ZrPdZn (P63/mmc) | r2SCAN | magnitude of e²qQ/h at the Pd site: 153 MHz | highest pure quadrupole resonance frequency of palladium: 45.8 MHz | Vzz(Zn): 5.85 ×10²¹ V/m² | EFG asymmetry (Zn): 0.00 | magnitude of e²qQ/h at the Zn site: 17.3 MHz | highest pure quadrupole resonance frequency of zinc: 5.18 MHz
TaNbAuZn (Cmm2) | r2SCAN | magnitude of e²qQ/h at the Nb site: 31.7 MHz | highest pure quadrupole resonance frequency of niobium: 5.19 MHz | Vzz(Zn): -3.14 ×10²¹ V/m² | EFG asymmetry (Zn): 0.48 | magnitude of e²qQ/h at the Zn site: 9.25 MHz | highest pure quadrupole resonance frequency of zinc: 2.66 MHz
NiAl (C2/m) | r2SCAN | magnitude of e²qQ/h at the Al site: 3.43 MHz | highest pure quadrupole resonance frequency of aluminum: 1.01 MHz
tetragonal CoEuGe3 (I4mm) | r2SCAN | magnitude of e²qQ/h at the Co site: 14.3 MHz | highest pure quadrupole resonance frequency of cobalt: 3.07 MHz
monoclinic MnCoNaSe3 (P21/m) | r2SCAN | magnitude of e²qQ/h at the Co site: 38.5 MHz | highest pure quadrupole resonance frequency of cobalt: 7.90 MHz | Vzz(Mn): 1.41 ×10²¹ V/m² | EFG asymmetry (Mn): 0.49 | magnitude of e²qQ/h at the Mn site: 11.3 MHz | highest pure quadrupole resonance frequency of manganese: 3.24 MHz
orthorhombic InCo2Zr2 (Cmmm) | r2SCAN | magnitude of e²qQ/h at the Co site: 36.9 MHz | highest pure quadrupole resonance frequency of cobalt: 7.79 MHz | Vzz(In): -15.5 ×10²¹ V/m² | EFG asymmetry (In): 0.24 | magnitude of e²qQ/h at the In site: 290 MHz | highest pure quadrupole resonance frequency of indium: 48.1 MHz
tetragonal CuPdBaP2 (I-4m2) | r2SCAN | magnitude of e²qQ/h at the Cu site: 6.32 MHz | highest pure quadrupole resonance frequency of copper: 3.16 MHz | Vzz(P): 8.13 ×10²¹ V/m² | EFG asymmetry (P): 0.06
CaTi4(AsO4)6 (R-3) | r2SCAN | magnitude of e²qQ/h at the As site: 19.6 MHz | highest pure quadrupole resonance frequency of arsenic: 11.3 MHz
Zr3CoIn (C2/m) | r2SCAN | magnitude of e²qQ/h at the In site: 259 MHz | highest pure quadrupole resonance frequency of indium: 42.9 MHz
tetragonal GaInAu2Sr (P4/nmm) | r2SCAN | magnitude of e²qQ/h at the In site: 5.07 MHz | highest pure quadrupole resonance frequency of indium: 0.844 MHz | Vzz(Ga): -2.08 ×10²¹ V/m² | EFG asymmetry (Ga): 0.00 | magnitude of e²qQ/h at the Ga site: 8.61 MHz | highest pure quadrupole resonance frequency of gallium: 4.30 MHz
tetragonal CeCs2S2Br2 (I4/mmm) | r²SCAN+rVV10 | magnitude of e²qQ/h at the S site: 1.02 MHz | highest pure quadrupole resonance frequency of sulfur: 0.523 MHz | Vzz(Br): 6.34 ×10²¹ V/m² | EFG asymmetry (Br): 0.00 | magnitude of e²qQ/h at the Br site: 47.3 MHz | highest pure quadrupole resonance frequency of bromine: 23.7 MHz
triclinic GdLiP2S6 (P-1) | r2SCAN | magnitude of e²qQ/h at the Gd site: 252 MHz | highest pure quadrupole resonance frequency of gadolinium: 134 MHz
hexagonal Al3PdNi2Zr3 (P-62m) | r2SCAN | magnitude of e²qQ/h at the Ni site: 20.6 MHz | highest pure quadrupole resonance frequency of nickel: 10.3 MHz | Vzz(Pd): 6.99 ×10²¹ V/m² | EFG asymmetry (Pd): 0.00 | magnitude of e²qQ/h at the Pd site: 111 MHz | highest pure quadrupole resonance frequency of palladium: 33.4 MHz
ScZr2ZnN (P4/mmm) | r2SCAN | magnitude of e²qQ/h at the Zr site: 71.6 MHz | highest pure quadrupole resonance frequency of zirconium: 21.1 MHz | Vzz(Zn): -0.77 ×10²¹ V/m² | EFG asymmetry (Zn): 0.00 | magnitude of e²qQ/h at the Zn site: 2.27 MHz | highest pure quadrupole resonance frequency of zinc: 0.682 MHz
orthorhombic ordered Ta0.5Nb0.5PdB (Amm2) | r2SCAN | magnitude of e²qQ/h at the Nb site: 17.4 MHz | highest pure quadrupole resonance frequency of niobium: 2.83 MHz
La2ScAlS6 (P21/c) | r2SCAN | magnitude of e²qQ/h at the Sc site: 9.36 MHz | highest pure quadrupole resonance frequency of scandium: 1.99 MHz | Vzz(Al): 1.17 ×10²¹ V/m² | EFG asymmetry (Al): 0.29 | magnitude of e²qQ/h at the Al site: 4.15 MHz | highest pure quadrupole resonance frequency of aluminum: 1.22 MHz
triclinic OsKH2Br8 (P-1) | r²SCAN+rVV10 | magnitude of e²qQ/h at the H site: 0.104 MHz | highest pure quadrupole resonance frequency of hydrogen: 0.079 MHz
Zr3Mn2Al (P4/mmm) | r2SCAN | magnitude of e²qQ/h at the Al site: 7.42 MHz | highest pure quadrupole resonance frequency of aluminum: 2.23 MHz
tetragonal MoGaO4F (P4/nmm) | r2SCAN | magnitude of e²qQ/h at the Mo site: 4.29 MHz | highest pure quadrupole resonance frequency of molybdenum: 1.29 MHz | Vzz(O): 5.70 ×10²¹ V/m² | EFG asymmetry (O): 0.26 | magnitude of e²qQ/h at the O site: 3.53 MHz | highest pure quadrupole resonance frequency of oxygen: 1.04 MHz
MgAg5Sb (P4/mmm) | r2SCAN | magnitude of e²qQ/h at the Sb site: 101 MHz | highest pure quadrupole resonance frequency of antimony: 30.3 MHz
hexagonal Al3Hf5N (P63/mcm) | r2SCAN | magnitude of e²qQ/h at the N site: 0.702 MHz | highest pure quadrupole resonance frequency of nitrogen: 0.527 MHz
tetragonal Sn3InPt4Ba2 (P-4m2) | r2SCAN | magnitude of e²qQ/h at the In site: 21.5 MHz | highest pure quadrupole resonance frequency of indium: 3.58 MHz
trigonal AlZnPd4Zr2 (P-3m1) | r2SCAN | magnitude of e²qQ/h at the Zn site: 19.3 MHz | highest pure quadrupole resonance frequency of zinc: 5.79 MHz | Vzz(Al): 3.64 ×10²¹ V/m² | EFG asymmetry (Al): 0.00 | magnitude of e²qQ/h at the Al site: 12.9 MHz | highest pure quadrupole resonance frequency of aluminum: 3.87 MHz
tetragonal Ni14TiMg (P4/mmm) | r2SCAN | magnitude of e²qQ/h at the Ti site: 6.13 MHz | highest pure quadrupole resonance frequency of titanium: 1.31 MHz